Y3UO7 (Cmcm) was studied in r²SCAN+U, where its U-projected spin moment magnitude from a calculation with spin-orbit coupling equals 0.79 μB and its net spin moment with SOC equals 0.93 μB per formula unit.

tetragonal NbRhPdAu (No. 119) was studied in r²SCAN, where its Nb 4d electron count per atom (filled states) equals 4.1, its EF-referenced center of mass of the occupied Nb 4d partial DOS equals -2.97 eV, its Rh 4d electron count per atom (filled states) equals 8.3, its EF-referenced center of mass of the occupied Rh 4d partial DOS equals -2.49 eV, its Pd 4d electron count per atom (filled states) equals 9.2 and its EF-referenced center of mass of the occupied Pd 4d partial DOS equals -3.53 eV.

orthorhombic La2Rh3 (No. 43) was studied in r²SCAN, where its Re(ε) at 633 nm equals 2.4 and its optical dielectric constant (imaginary part, 633 nm) equals 26.

Within r²SCAN, tetragonal CaNi4Si2 (No. 140) is found to have a CIE L* of 72, a CIELAB a* (+ red, − green) of 10, a color parameter b* of 8 and a C* (CIELAB color) of 13.

Within r²SCAN, orthorhombic SrCu2In3 (No. 63) is found to have a spectral width of the hyperbolic regime of 0.00 eV and a mean imaginary part of the interband dielectric function from 800 to 2500 nm of 37.

tetragonal Ag2HgSiTe4 (No. 121) was studied in r²SCAN with spin–orbit coupling, where its r2SCAN Eg w/ SOC equals 0.06 eV.

Within r²SCAN, the 193Ir Mössbauer spectrum of CrMn2Ir (P4/mmm) is found to have an Ir isomer shift relative to Ir metal of 0.61 mm/s.

cubic SrIrP (No. 198) was studied in r²SCAN, where its wavelength of the dip in reflectivity equals 650 nm and its reflectance at the dip equals 40 %.

Within HSE06, triclinic SrBi2B4O10 (No. 2) is found to have a calculated direct band gap of 4.98 eV, a bandgap calculated with spin–orbit coupling (SOC) of 4.35 eV and a calculated SOC-corrected minimum direct gap of 4.37 eV.

monoclinic Cs2CaSn2S4 (No. 12) was studied in r²SCAN with spin–orbit coupling, where its r2SCAN Eg w/ SOC equals 1.27 eV.

Within r²SCAN, orthorhombic Hf3SnC (No. 63) is found to have a ħω_p (intraband, unscreened) of 3.91 eV, a minimum unscreened plasma energy over polarizations of 2.66 eV, a lowest plasmon energy of 18.47 eV, a fraction of incident sunlight absorbed by an opaque specimen of 50 %, a visible transmittance T_vis at a film thickness of 10 nm of 31 % and a spectral width of the hyperbolic regime of 0.00 eV.

Within r²SCAN with spin–orbit coupling, C6H14O2S2 (P-1) is found to have a r2SCAN Eg w/ SOC of 4.57 eV.

Within r²SCAN, rhombohedral Ti2Ni3In2 (No. 166) is found to have a mean atomic volume of 15.7 Å³/atom.

Within r²SCAN+rVV10, trigonal Sb2S (No. 164) is found to have a volume-normalized absorption cross section of a small nanosphere in water (400–700 nm) of 7.7 μm²/μm³ and a volume-normalized absorption cross section of a small nanosphere in water (700–1350 nm) of 2.9 μm²/μm³.

Within r²SCAN, L12 NdPt3 (remark: 4f levels left out) is found to have a bandgap calculated with spin–orbit coupling (SOC) of 0.00 eV.

Within r²SCAN, wurtzite-stannite Cu2ZnGeS4 is found to have a Ge 4p electron count per atom (filled states) of 2.2, a S 3p electron count per atom (filled states) of 4.8 and a band center ε_3p − E_VBM of occupied S states of -4.33 eV.